DFT results

Compound, Symmetry, Functional, Remark, "E_mix (ref. Al4Ni3Ag and Rh4Ni3Ag, both P-4m2) [meV/atom]"
Al7RhNi6Ag2, "I-42m, #121", r2SCAN meta-GGA, doubtful: it includes the strain energy of another functional's geometry, -148.4